Computed values

vdW-DF2 gives adsorbed acetic acid on the bare (100) surface of copper (adsorbed without dissociation, 0.99/nm²) a shortest O_ads–Cu_surf bond distance of 2.23 Å.